amorphous In-Ga-Zn oxide (In:Ga:Zn = 1:3:2), O atom (bonded to 1 In, 1 Ga and 1 Zn; 2.85 Å from the defect) at an O vacancy holding two H (charge 0; as two H on metals; the missing O was bonded to 2 Ga and 1 Zn; nearest metals Ga at 1.7 Å, Zn at 2.0 Å, Ga at 2.0 Å, Ga at 3.1 Å and In at 3.4 Å) / r2SCAN (remark: not checked against measurements; a learned potential made the glass; with the core hole its sign may differ) / initial-state O 1s core-level binding energy shift relative to the O average in the defect-free film -0.05 eV / defect-induced initial-state shift in the O 1s binding energy of the same atom 0.01 eV
amorphous In-Ga-Zn oxide (In:Ga:Zn = 1:1:2), O atom (bonded to 1 In, 1 Ga and 1 Zn; 3.29 Å from the defect) at an O vacancy (charge 0; the missing O was bonded to 2 Ga and 1 Zn; nearest metals Ga at 1.5 Å, Ga at 1.8 Å, Ga at 3.2 Å, Zn at 3.3 Å and Zn at 3.4 Å) / r2SCAN (remark: not checked against measurements; a learned potential made the glass; includes a lasting rearrangement of the glass; with the core hole its sign may differ) / initial-state O 1s core-level binding energy shift relative to the O average in the defect-free film -0.39 eV / defect-induced initial-state shift in the O 1s binding energy of the same atom 0.06 eV
indium zinc oxide (amorphous, 1 In per 3 Zn), O atom (bonded to 2 In and 2 Zn; 3.68 Å from the defect) at an O vacancy holding one H (charge -1; as H on metal; the missing O was bonded to 1 In and 3 Zn; nearest metals Zn at 1.5 Å, Zn at 2.0 Å, Zn at 2.1 Å, In at 2.1 Å and In at 3.5 Å) / r2SCAN (remark: not checked against measurements; a learned potential made the glass; it may ionize in a larger cell; metals trap two of the electrons, and in HSE06 such forms are almost never as stable as charge +1; without the cell's charged background, about 0.2 eV higher per unit of positive charge; with the core hole its sign may differ) / initial-state O 1s core-level binding energy shift relative to the O average in the defect-free film -0.18 eV / defect-induced initial-state shift in the O 1s binding energy of the same atom -0.26 eV
low-density amorphous structure of InGaZnO4 at 5.53 grams per cubic centimetre, O atom (bonded to 1 In, 1 Ga and 1 Zn; 2.84 Å from the defect) at interstitial H (charge -1; as H on metal; nearest metals Zn at 1.6 Å, Zn at 1.7 Å, In at 3.2 Å, In at 3.4 Å and Zn at 3.4 Å) / r2SCAN (remark: not checked against measurements; a learned potential made the glass; usually not the lowest form at this charge; without the cell's charged background, about 0.2 eV higher per unit of positive charge; with the core hole its sign may differ) / initial-state O 1s core-level binding energy shift relative to the O average in the defect-free film -0.23 eV / defect-induced initial-state shift in the O 1s binding energy of the same atom -0.02 eV
amorphous Ga2O3, O atom (bonded to 3 Ga; 3.78 Å from the defect) at an O vacancy holding one H (charge +1; as H on metal; the missing O was bonded to 3 Ga; nearest metals Ga at 1.8 Å, Ga at 2.0 Å, Ga at 2.9 Å, Ga at 3.0 Å and Ga at 3.4 Å) / r2SCAN (remark: not checked against measurements; a learned potential made the glass; without the cell's charged background, about 0.2 eV higher per unit of positive charge; with the core hole its sign may differ) / initial-state O 1s core-level binding energy shift relative to the O average in the defect-free film -0.01 eV / defect-induced initial-state shift in the O 1s binding energy of the same atom 0.11 eV
amorphous indium gallium zinc oxide with an atomic ratio of In:Ga:Zn = 2:2:1, O atom (bonded to 3 In and 1 Ga; 3.92 Å from the defect) at interstitial H (charge +1; as a hydroxyl; nearest metals Zn at 2.4 Å, Zn at 2.4 Å, In at 2.7 Å, In at 3.4 Å and Ga at 3.5 Å) / r2SCAN (remark: not checked against measurements; a learned potential made the glass; without the cell's charged background, about 0.2 eV higher per unit of positive charge; with the core hole its sign may differ) / initial-state O 1s core-level binding energy shift relative to the O average in the defect-free film 0.14 eV / defect-induced initial-state shift in the O 1s binding energy of the same atom 0.13 eV
amorphous In-Ga-Zn oxide (In:Ga:Zn = 3:1:1), O atom (bonded to 3 In and 1 Zn; 3.89 Å from the defect) at interstitial H (charge -1; as a hydroxyl; nearest metals In at 2.7 Å, In at 2.8 Å, In at 2.9 Å, In at 3.0 Å and Zn at 3.1 Å) / r2SCAN (remark: not checked against measurements; a learned potential made the glass; metals trap two of the electrons, and in HSE06 such forms are almost never as stable as charge +1; includes a lasting rearrangement of the glass; without the cell's charged background, about 0.2 eV higher per unit of positive charge; with the core hole its sign may differ) / initial-state O 1s core-level binding energy shift relative to the O average in the defect-free film -0.24 eV / defect-induced initial-state shift in the O 1s binding energy of the same atom -0.03 eV
amorphous In-Ga-Zn oxide (In:Ga:Zn = 2:1:1), O atom (bonded to 4 In; 2.75 Å from the defect) at an O vacancy holding one H (charge +1; as H on metal; the missing O was bonded to 3 In and 1 Ga; nearest metals In at 2.0 Å, Ga at 2.0 Å, In at 2.7 Å, In at 3.3 Å and Ga at 3.6 Å) / r2SCAN (remark: not checked against measurements; a learned potential made the glass; without the cell's charged background, about 0.2 eV higher per unit of positive charge; with the core hole its sign may differ) / initial-state O 1s core-level binding energy shift relative to the O average in the defect-free film 0.71 eV / defect-induced initial-state shift in the O 1s binding energy of the same atom 0.30 eV